DFT results

[r2SCAN+rVV10] RbAgB2Se4 in P2/m: formation energy = -0.4 eV/atom